Simulation summary

| compound | space group | theory | remark | result |
|---|---|---|---|---|
| tetragonal BaFeCoP2 | I-4m2 | HSE06 | - | elastic stiffness coefficient c33 144.1 GPa; elastic stiffness coefficient c44 58.13 GPa; ν_VRH 0.214; longitudinal wave velocity of the polycrystalline aggregate 5.759 km s⁻¹; aggregate shear-wave velocity V_S 3.474 km s⁻¹; elastic-constant Debye temperature T_D 442.5 K |
| CaScCu2Ga2 | P-3m1 | HISS | - | elastic stiffness coefficient c33 105.2 GPa; elastic stiffness coefficient c44 32.49 GPa; ν_VRH 0.209; longitudinal wave velocity of the polycrystalline aggregate 5.064 km s⁻¹; aggregate shear-wave velocity V_S 3.073 km s⁻¹; elastic-constant Debye temperature T_D 379.8 K |
| RbLuO2 | P63/mmc | PBEsol | - | elastic stiffness coefficient c33 172.7 GPa; elastic stiffness coefficient c44 33.92 GPa; ν_VRH 0.255; longitudinal wave velocity of the polycrystalline aggregate 4.642 km s⁻¹; aggregate shear-wave velocity V_S 2.664 km s⁻¹; elastic-constant Debye temperature T_D 350.3 K |
| WTi2C2Si | P63/mmc | HSE06 | - | elastic stiffness coefficient c33 369.5 GPa; elastic stiffness coefficient c44 178.7 GPa; ν_VRH 0.248; longitudinal wave velocity of the polycrystalline aggregate 7.299 km s⁻¹; aggregate shear-wave velocity V_S 4.223 km s⁻¹; elastic-constant Debye temperature T_D 613.0 K |
| AgCuAsO4 | I-4 | HISS | doubtful: it relaxed to a cell whose proportions differ from the given one's by over 8% | elastic stiffness coefficient c33 45.16 GPa; elastic stiffness coefficient c44 19.64 GPa; largest single-site spin moment (m_max) 0.824 Bohr magnetons; ν_VRH 0.336; longitudinal wave velocity of the polycrystalline aggregate 4.253 km s⁻¹; aggregate shear-wave velocity V_S 2.116 km s⁻¹ |
| hexagonal ordered LaTe0.5S0.5 | P63/mmc | HSE06 | - | elastic stiffness coefficient c33 116.3 GPa; elastic stiffness coefficient c44 57.45 GPa; ν_VRH 0.274; longitudinal wave velocity of the polycrystalline aggregate 4.404 km s⁻¹; aggregate shear-wave velocity V_S 2.456 km s⁻¹; elastic-constant Debye temperature T_D 263.9 K |
| tetragonal La2Ru2GeSi | P4mm | PBEsol | - | elastic stiffness coefficient c33 92.19 GPa; elastic stiffness coefficient c44 20.41 GPa; directionally averaged bare plasma frequency 3.428 eV; intraband plasma frequency ω_p (E ∥ ab) 3.202 eV; intraband plasma energy for polarisation parallel to the c axis 3.839 eV; orientationally averaged ρλ figure of merit 15.19 10⁻¹⁶ Ω m² |
| tetragonal Cd2GeSiAs4 | I-4 | PBEsol | - | elastic stiffness coefficient c33 82.97 GPa; elastic stiffness coefficient c44 41.45 GPa; ν_VRH 0.293; longitudinal wave velocity of the polycrystalline aggregate 4.424 km s⁻¹; aggregate shear-wave velocity V_S 2.392 km s⁻¹; elastic-constant Debye temperature T_D 274.4 K |
| rhombohedral Hf2RuAl3 | R-3m | HSE06 | - | elastic stiffness coefficient c33 306.1 GPa; elastic stiffness coefficient c44 110.9 GPa; ν_VRH 0.241; longitudinal wave velocity of the polycrystalline aggregate 5.639 km s⁻¹; aggregate shear-wave velocity V_S 3.292 km s⁻¹; elastic-constant Debye temperature T_D 425.4 K |
| trigonal IrPt2Al2 | P-3m1 | PBEsol | - | elastic stiffness coefficient c33 320.4 GPa; elastic stiffness coefficient c44 77.78 GPa; ν_VRH 0.317; longitudinal wave velocity of the polycrystalline aggregate 4.737 km s⁻¹; aggregate shear-wave velocity V_S 2.454 km s⁻¹; elastic-constant Debye temperature T_D 331.6 K |
| trigonal In2AlNAs2 | P3m1 | PBEsol | - | elastic stiffness coefficient c33 145.0 GPa; elastic stiffness coefficient c44 26.94 GPa; ν_VRH 0.321; empirically predicted hardness H_V 4.562 GPa; longitudinal wave velocity of the polycrystalline aggregate 4.638 km s⁻¹; aggregate shear-wave velocity V_S 2.381 km s⁻¹ |
| rhombohedral Ca2AgO6I | R3 | PBEsol | - | elastic stiffness coefficient c33 39.28 GPa; elastic stiffness coefficient c44 22.16 GPa; ν_VRH 0.301; longitudinal wave velocity of the polycrystalline aggregate 4.381 km s⁻¹; aggregate shear-wave velocity V_S 2.339 km s⁻¹; elastic-constant Debye temperature T_D 319.7 K |
| tetragonal Nb4CN2 | I-4m2 | PBEsol | - | elastic stiffness coefficient c33 569.9 GPa; elastic stiffness coefficient c44 109.7 GPa; ν_VRH 0.270; longitudinal wave velocity of the polycrystalline aggregate 7.817 km s⁻¹; aggregate shear-wave velocity V_S 4.392 km s⁻¹; elastic-constant Debye temperature T_D 637.1 K |
| tetragonal SnNb2GaSb2 | P-4m2 | PBEsol | - | elastic stiffness coefficient c33 264.9 GPa; elastic stiffness coefficient c44 87.00 GPa; ν_VRH 0.222; longitudinal wave velocity of the polycrystalline aggregate 5.326 km s⁻¹; aggregate shear-wave velocity V_S 3.183 km s⁻¹; elastic-constant Debye temperature T_D 386.9 K |
| trigonal Zr2Cu4ZnAl | P-3m1 | PBEsol | - | elastic stiffness coefficient c33 251.1 GPa; elastic stiffness coefficient c44 53.30 GPa; ν_VRH 0.304; longitudinal wave velocity of the polycrystalline aggregate 5.506 km s⁻¹; aggregate shear-wave velocity V_S 2.922 km s⁻¹; elastic-constant Debye temperature T_D 395.1 K |
| trigonal Ge3C | P3m1 | GFN1-xTB (tight binding) | - | elastic stiffness coefficient c33 208.4 GPa; elastic stiffness coefficient c44 34.13 GPa; ν_VRH 0.351; empirically predicted hardness H_V 4.721 GPa; longitudinal wave velocity of the polycrystalline aggregate 5.151 km s⁻¹; aggregate shear-wave velocity V_S 2.465 km s⁻¹ |